Simulation summary

Crystal, Space group, Theory, Result
Zn7SSe6, "Imm2, no. 44", PBEsol, electron effective mass 0.10 m_e
Cu2Ag, "P-3m1, no. 164", WC, density of states within about 0.2 eV of the Fermi energy 0.291 states/eV per atom; Fermi-surface average of vF 11.22 10⁵ m/s